DFT results

According to TASK, B on Si's site with added H near the interface of HfO2 on Si(001) (8.6 Å into the Si from interface 1, the upper (001) face of Si against HfO2) (remark: one site in one model; shallow levels aren't counted) has a stable charge q for E$_V$ ≤ E$_F$ ≤ E$_C$ of Si of 0.00 e.

According to r2SCAN, an O atom (bonded to 2 In and 2 Ga; to 1 In and 2 Ga without the defect; 3.03 Å from the defect) at interstitial H (charge -1; as H on metal; nearest metals Ga at 1.5 Å, In at 2.3 Å, Ga at 2.3 Å, Ga at 3.5 Å and Ga at 3.5 Å) in amorphous In-Ga mixed oxide with a molar In-to-Ga ratio of 1:5 (remark: not checked against measurements; a learned potential made the glass; usually not the lowest form at this charge; includes a lasting rearrangement of the glass; without the cell's charged background, about 0.2 eV higher per unit of positive charge; with the core hole its sign may differ) has an O 1s binding energy shift in the initial-state approximation, relative to the O mean in the pristine film of -0.25 eV and an O 1s binding energy shift in the initial-state approximation, relative to the same atom without the defect of 0.16 eV.